DFT results

At the r²SCAN level, (V_O + N) near the interface of amorphous SiO<sub>2</sub> with overlying monoclinic HfO<sub>2</sub>(001) (0.6 Å into the amorphous SiO2 from interface 1) (remark: one site in one model; a metastable level in HSE06; the defect moves or rebonds away from this site; includes a wider rearrangement of the stack; the same calculation in HSE06 missed its lab check) shows a thermodynamic transition level ε(+1/0) referenced to the valence band maximum of monoclinic HfO<sub>2</sub> of 2.34 eV.
At the r²SCAN ΔSCF on r²SCAN+rVV10 geometries level, a Sb atom (in C2H6O2Sb; bonded to 2 O, and to O of the surface) of the adsorbed product of the step O-Sb(OEt)2* + H2O → O-Sb(OH)(OEt)* + EtOH (earlier: Sb(OEt)3 binds at O-H and loses OEt as EtOH) on hydroxylated α-cristobalite SiO<sub>2</sub>(101) (single silanols, 4.9 OH/nm²) (coverage 0.61 per nm²) (remark: not checked against measurements; the product may have lower forms; less sure, as electrons probably drifted into a level that the hole pulls down) shows a core-level Sb 3d5/2 binding-energy shift (relative to Sb bonded to 3 O in gaseous Sb(OEt)3) of 0.92 eV and a final-state (screening) part of the Sb 3d5/2 shift (relative to Sb bonded to 3 O in gaseous Sb(OEt)3) of -0.42 eV.
According to HSE06, Fe on Si's site near the interface of pseudomorphic Si0.75Ge0.25 on Si(001) (2.1 Å into the Si0.75Ge0.25 from interface 1, at a site bonded to 4 Si) (remark: one site in one model) has a total spin magnetisation in charge state 0 of 4 μB, a minimum bond length at the Fe atom (Fe–Si bond), charge state 0 of 2.391 Å, an IAO charge of the Fe atom, charge state 0 of 0.95 e and a largest local magnetic moment by Hirshfeld analysis, on Fe, charge state 0 of 3.47 μB.
At the r²SCAN level, Sc on Ga's site next to interstitial Li in wurtzite GaN in P63mc (charge +1) (remark: such values missed their lab check, which had only other elements) shows a gallium 2p initial-state chemical shift in binding energy, referenced to the perfect lattice and averaged over the 2 atoms in the lower-valued of 2 distinct sets lying 2.0 Å from the centre of the defect of 0.60 eV, a Ga 2p BE shift vs. defect-free bulk in the initial-state approximation (single atom 2.0 Å from the defect centre, higher-valued of 2 environments at this distance) of 0.67 eV, a gallium 2p initial-state core-level shift (CLS) in binding energy with respect to the pristine crystal, for the one atom with the lower value among 2 inequivalent types 3.8 Å from the center of the defect of 0.62 eV and a mean Ga 2p BE shift vs. defect-free bulk in the initial-state approximation (2 atoms 3.8 Å from the defect centre, higher-valued of 2 groups at this distance) of 0.69 eV.
At the GGA-PBEsol level, Eu-doped polar orthorhombic ZrO<sub>2</sub> (Pca2₁) with Eu on 6.25% of cation sites and charge-compensating vacancies on 1.56% of O sites (stress-free, one quasi-random Zr30Eu2O63 cell, single domain, axis 1 the long one and 3 along the polarization as counted from fluorite) (remark: not checked against measurements) shows a d<sub>33</sub> of -1.9 pm/V, a d<sub>31</sub> of 0.5 pm/V, a d<sub>32</sub> of -3.7 pm/V, a d<sub>15</sub> of -0.4 pm/V, a d<sub>24</sub> of 12.9 pm/V and a d33,f (clamped film, along c) of -3.08 pm/V.
At the RPBE level, a 6-atom Fe cluster on TiN(111), with a full layer of O in the places of the next N (lowest form found, unreacted with the surface) (remark: the same calculation in r2SCAN+rVV10 missed its lab check; rests on an intact structure that is metastable against reacting with the surface; an idealized termination) shows an energy to split into supported clusters of 3 and 3 atoms of 2.02 eV.
At the r²SCAN level, an O atom (bonded to 3 In; 2.81 Å from the defect) at an O vacancy holding one H (charge +1; as H on metal; the missing O was bonded to 1 In, 2 Ga and 1 Zn; nearest metals Ga at 1.8 Å, Zn at 1.8 Å, In at 2.2 Å, Ga at 2.9 Å and In at 3.7 Å) in amorphous In-Ga-Zn oxide (In:Ga:Zn = 2:1:1) (remark: such values missed their lab check; a learned potential made the glass; the sign means little, as η is near 1) shows a C_Q(¹⁷O) of -2.54 MHz and an electric-field-gradient (EFG) asymmetry η of 0.90.
At the LAK on r²SCAN geometries level, a Zn atom (bonded to 4 O; 3.92 Å from the defect) at an O vacancy holding two H (charge 0; as two H on metals; the missing O was bonded to 2 In, 1 Ga and 1 Zn; nearest metals Zn at 2.1 Å, Ga at 2.1 Å, In at 2.2 Å, In at 2.3 Å and In at 3.4 Å) in amorphous In-Ga-Zn oxide (In:Ga:Zn = 5:1:3) (remark: such values missed their lab check; a learned potential made the glass) shows an electric quadrupole interaction constant C_Q(⁶⁷Zn) of 18.8 MHz.